* Nb2SiGeSe2 (#115): r2SCAN+D3(BJ) (remark: doubtful: the reference from which the result counts may be unsound) mixing enthalpy with respect to P4/nmm NbSiSe and P4/nmm NbGeSe 2.077 meV/atom